First-principles data

compound	symmetry	system	functional	remark	result
a-SiO₂ slab with 4.1 surface OH per nm²	-	reaction aniline → NHPh* + H* (by N-H scission, opening one of the surface's Si-O bonds), 1.45 nm² surface unit cell	r2SCAN+rVV10	one patch of a glass that a learned potential made; the slab has a lower form	Bader charge of the reacting Si atom at the transition state 3.29 e; Bader charge of the reacting O atom at the transition state -1.58 e; Bader charge of the reacting N atom at the transition state -1.42 e; Bader charge of the reacting H atom at the transition state 0.54 e
polar orthorhombic (Pca21) HfO2 with Ce on 12.5% of the cation sites, with the dopants filling adjacent cation planes in turn, normal to the polar phase's a axis	-	stress-free, Hf28Ce4O64 cell, uniform polarization reversal with oxygen crossing the cation planes, through Pbcm	LDA	not checked against measurements	switching barrier 158.4 meV per formula unit; energy of the reversed state relative to the start, with the dopants left in place 0.0 meV per formula unit; spontaneous polarization (half the charge switched along c) 68.9 μC/cm²
hexagonal GaN	-	bromine atom occupying a nitrogen lattice site (Br_N)	DD-RSH-CAM	a further charge may be stable	highest stable charge 2 e; lowest stable charge 0.00 e
a-Si₃N₄ with 4.3 NH₂/nm² and 4.3 NH/nm²	-	bis(ethylbenzene)molybdenum adsorbed on a full inhibitor layer of acetic acid (bound by AcOH + NH2* → C2H3O2* + NH3; 4.3 per nm²), 1.16 nm² surface unit cell	transition-state theory on HSE06-D3(BJ)//r2SCAN+rVV10	not checked against measurements; crowded by its periodic images; one patch of a glass that a learned potential made; the slab has a lower form; with estimated vibrations	Arrhenius activation energy of molecular desorption (250 °C) 0.89 eV; log10 of the rate constant of molecular desorption in s⁻¹ (150 °C) 7.8; log10 of the rate constant of molecular desorption in s⁻¹ (250 °C) 9.9; log10 of the rate constant of molecular desorption in s⁻¹ (350 °C) 11.2
an isolated pair of neutral Pd and Pt atoms	-	lowest electronic state found	scalar-relativistic r2SCAN	-	highest occupied orbital energy (1.5 Å apart) -3.90 eV; highest occupied orbital energy (1.6 Å apart) -4.14 eV; highest occupied orbital energy (1.8 Å apart) -4.42 eV; highest occupied orbital energy (2 Å apart) -4.84 eV; highest occupied orbital energy (2.2 Å apart) -5.25 eV
amorphous GaF3	-	top Ga atom (originally bonded to 5 F) carrying 1 CH3 (the surface has 1 F fewer), 1.39 nm² cell	r2SCAN+rVV10	one site of one small amorphous model	Bader charge of the Ga atom 1.81 e; total Bader charge of the ligands -0.23 e; outward displacement of the Ga atom 0.12 Å; length of the Ga atom's shortest bond to the surface 1.85 Å; number of the Ga atom's remaining bonds to the surface 4
HCOO adsorbed on Rh(111) precovered with 1.9 (Cp) per nm²	-	1.57 nm² cell	rev-vdW-DF2	this method missed its lab check on clean surfaces; the clean surface's cell may differ in width	change in adsorption energy from the clean surface (positive if weaker) -0.11 eV
CHF3 adsorbed on bare α-Al2O3(0001)	-	coverage 0.73 per nm², intact	HSE06-D3//r2SCAN+rVV10	not checked against measurements	adsorption energy (negative if bound) -0.73 eV
GaP	F-43m	Al on Ga's site at the intrinsic stacking fault on (111), charge 0	r2SCAN (VASP)	not checked against measurements	segregation energy (on the site nearest the fault plane, negative if bound) -0.009 eV; change in the fault energy per 1% of sites (of the Ga sites, estimated for a dilute random solution) -0.3 mJ/m²
baddeleyite (ZrO₂)	-	fluorine–germanium complex (F_O–Ge_Zr), charge -1, on the O site with 3 Zr at 2.05 to 2.16 Å, atom: Zr with 6 O at 2.05 to 2.25 Å and 1 F at 2.21 Å, 2.2 Å from the defect	HSE06 ΔSCF on r2SCAN geometries	such values missed their lab check, which had only other elements	core-level Zr 3d binding-energy shift (relative to the perfect crystal) -0.09 eV
amorphous In-Zn oxide (In:Zn = 1:2)	-	Zn atom (bonded to 4 O at 1.95 to 2.09 Å), defect-free, quenched sample 1	r2SCAN with semicore states	such values missed their lab check; a learned potential made the glass	quadrupole coupling C_Q of ⁶⁷Zn 12.3 MHz
rutile SnO₂	P4₂/mnm, no. 136	interstitial argon atom (Arᵢ)	DD-RSH-CAM	-	distance from the Ar atom to its nearest neighbour, Sn (charge +2) 2.47 Å; distance from the Ar atom to its nearest neighbour, O (charge 0) 2.34 Å
t-phase Hf₀.₅Zr₀.₅O₂ (P42/nmc) with 12.5% Gd (cation-site basis) and 3.12% compensating O vacancies (O-site basis)	-	zero pressure, one Hf₁₄Zr₁₄Gd₄O₆₂ SQS	PBEsol	not checked against measurements; the tetragonal cell is distorted, and is tetragonal only on average; nearer to cubic than to tetragonal	mean optical permittivity 5.25
free-standing slab model of the anatase (I41/amd) TiO₂ (110) surface containing 12 cation layers	-	1 H₂O adsorbed on each surface per 25 Å² cell	r2SCAN+rVV10	not checked against measurements	surface stress along the cell's 5.34 Å edge (positive if tensile) -0.97 N/m; surface stress perpendicular to the cell's 5.34 Å edge (positive if tensile) -0.43 N/m; magnitude of the shear surface stress along the cell's 5.34 Å edge 1.12 N/m
zinc blende BAs	-	vacancy on the arsenic sublattice (V_As), lowest-energy configuration for each charge state	DD-r2SCAN	the same atoms are lower as another defect; not checked against measurements	isotropic principal value of the elastic dipole (positive if it expands the crystal) (charge +1, Fermi level at the valence band top) -1.1 eV
single N atom on pristine freestanding graphene	-	at the saddle point for passage through the sheet	RPBE-D3(0) on r2SCAN+rVV10 geometries	bonds of the sheet break open; the spin state depends on the k-mesh	net spin moment 0.84 μB
gas-phase dissociative ionization e⁻ + MgH(NMe2) → MgH⁺ + NMe2 + 2 e⁻	-	-	r2SCAN-D4//ωB97X-D3(BJ)	not checked against measurements	thermochemical threshold energy at 0 K 9.71 eV
extra H atom at the dangling bond of a C atom bound to three Si atoms near the interface in model 2 of SiO₂ on the (0001) and (000-1) faces of 4H-SiC	-	interface 2 (SiO₂ on the carbon face, (0001̄), of 4H-SiC), 1.0 Å into the 4H-SiC	HSE06	one site in one model	net spin moment (charge state 0) 0.00 μB
zinc blende AlP	-	interstitial copper atom (Cuᵢ)	r2SCAN with HSE06 band edges	a lower state may be missing	highest stable charge 1 e; lowest stable charge 0.00 e
4-layer MoS₂ with AbA BcB AbA BcB stacking	-	site order: bottom to top, uppercase = anion	rev-vdW-DF2	not checked against measurements	spacing between the facing atomic planes of layers 1 and 2 (from the bottom) 3.018 Å; spacing between the facing atomic planes of layers 2 and 3 (from the bottom) 3.018 Å; spacing between the facing atomic planes of layers 3 and 4 (from the bottom) 3.020 Å
bare copper(111)	-	reaction MoO2Cl2 → MoO2Cl* + Cl* at a full inhibitor layer of 3-hexyne (bound by hexyne → C6H9* + ½ H2; 2.7 per nm²), less one molecule per cell,, in-plane cell area 1.48 nm², pressure of the gas 10 Pa	transition-state theory on optB88-vdW//r2SCAN+rVV10	not checked against measurements; from a constrained structure, not a true saddle; the inhibitors move aside, over an unknown barrier; the product can fall back, so it assumes a further step that takes 1 s; with estimated vibrations	log10 of the net rate per site in s⁻¹, ignoring competing reactions (250 °C) 2.3; log10 of the net rate per site in s⁻¹, ignoring competing reactions (400 °C) -1.0; log10 of the net rate per site in s⁻¹, ignoring competing reactions (550 °C) -3.1
reaction [Ru(H₂O)₆]²⁺ + NH₂OH ⇌ [Ru(NH₂OH)(H₂O)₅]²⁺ + H₂O in aqueous solution	-	ligand, in any protonation state: hydroxylamine	PBE0-D3(BJ)/SMD//B3LYP-D4 with no outer waters	the same calculation in ωB97M-V/SMD missed its lab check; the method's mean absolute error on like measurements is 8.8 log units	log10 of the binding constant at 25 °C 11.1
CH₂CCCHCHC(ads) → CHCCCHCHC(ads) + H(ads) on the Ir(211) surface	-	-	r2SCAN+rVV10//rev-vdW-DF2	not checked against measurements	reaction energy (each species adsorbed separately) -0.42 eV
Ge(100)-(2×1), with one H on each dimer atom	-	band of the rock of CH3 bonded to N (mixed with the N-C stretch of CH2 bonded to C and N; the higher in wavenumber of 2 such; 3 modes per cell) at the reacting site after the step Ge-H* + Hf(NEtMe)4 → Ge-Hf(NEtMe)3* + HNEtMe, 1.3 nm² cell	PBEsol	the product may have lower forms	harmonic wavenumber (intensity-weighted mean) 1232 cm-1